Calculated properties

HISS + transition-state theory with a kT/h prefactor gives an In dangling bond with two As and two O back-bonds close to the interface between Al2O3 and the In-terminated InAs(001) surface (1.0 Å into the InAs from interface 1, the upper cation-terminated (001) face of InAs against Al2O3, total charge 0, reaction: In• + NH3 → In-NH2 + H) (remark: one path at one site in one model; the released atom ends up bonded, not free; an end point may not be fully relaxed; may include a change elsewhere in the stack; not checked against measurements) a log10 of the reverse-reaction rate per second with zero-point vibrational energy correction, 125 °C of -1.0 and a log10 of the reverse-reaction rate per second with zero-point vibrational energy correction, 400 °C of 4.9.
PBEsol ΔSCF on HSE06 geometries predicts that an O atom (bonded to 1 H at 0.96 Å, 1 Ga at 1.85 Å and 1 Zn at 2.10 Å; bonded to the added H; 1.9 Å into the amorphous InGa3Zn2O8 from the interface) at a Ga vacancy with added H (charge -2; 1.6 Å into the amorphous InGa3Zn2O8 from the interface) in a stack of non-crystalline Al2O3 layer over a non-crystalline InGa3Zn2O8 underlayer (remark: atoms' shifts narrowly missed their lab check; one small model of the interface; includes a wider rearrangement of the stack; atoms move off their sites) has an O 1s binding energy shift with respect to the same atom without the defect of 0.74 eV, a ΔE_B^initial(O 1s) vs. the same atom without the defect of 0.03 eV and a final-state relaxation contribution to the O 1s BE shift vs. the same atom with no defect of 0.71 eV.
rev-vdW-DF2 predicts that surface-bound Al(N(CH3)2)2(Me-amd) on IrAl(110) terminated by both aluminum and iridium atoms (Me-amd: N,N'-dimethylacetamidinate) (remark: this method missed its lab check on binding energies) has a harmonic ΔG_ads at 400 °C, 10 Pa of -0.12 eV.
PW6B95-D3(BJ)//ωB97X-D3(BJ) gives the protonolysis reaction GeCl4(g) + HN(CH3)2(g) → GeCl3N(CH3)2(g) + HCl(g) (remark: the same calculation in ωB97M-V missed its lab check on activation energies; the saddle lies below the separated products) an activation enthalpy at 298 K relative to the separated reactants on the singlet surface of 30.0 kJ/mol.
HSE06 hybrid DFT gives the N_O–N_O complex in monoclinic HfO2 (first O site 3-coordinate by Hf, mean 2.08 Å, second O site 3-coordinate by Hf, mean 2.08 Å, spin-only moments 1 μB (charge +3) and 2 μB (charge +2), charge +3 in a higher-lying local minimum) (remark: it has rearranged away from the named sites; the spin is unsure) a (3+/2+) triple donor level above the valence band of 1.91 eV and a (3+/2+) triple donor level below the conduction band of 3.81 eV.
DD-r2SCAN gives the P_Si–F_O complex in hafnon (HfSiO4) (minimum-energy configuration at every charge state) (remark: not checked against measurements) a (0/4−) transition level above the valence band of 7.14 eV, a pressure coefficient of the energy separation from the VBM up to the (0/-4) level of 23 meV/GPa and a pressure coefficient of the depth of the (0/-4) charge transition level below the conduction band edge of 2 meV/GPa.
PBEsol on r2SCAN+rVV10 geometries predicts that the B–Sc pair replacing two host Ga atoms at the 180° domain wall lying in the (21-30) plane of wurtzite (P6_3mc) GaN (IDB* domain wall, kink-to-kink distance 2½ cells, step carried by the kinks already present, charge 0, two-site defect at (0.333, 0.667, 0) and (-0.667, -0.333, 0) of the nonpolar parent unit cell, planar defect density of 1 per 87 Å² of wall) (remark: not checked against measurements) has an E_b to the domain wall (positive if attractive) of 0.321 eV and an absolute energy difference between the two domains of 0.000 eV.
rev-vdW-DF2 gives (CH3)2NNH2 adsorbed on Mo(110) already carrying 2.7 CH2CHCH2 adsorbates per square nanometre (slab area 1.12 × 10⁻¹⁴ cm² per cell) a sum of net atomic Bader charges over the adsorbate of -0.01 e, an adsorption-induced work function change of -0.66 eV and a highest-frequency harmonic mode of the adsorbate of 3293 1/cm.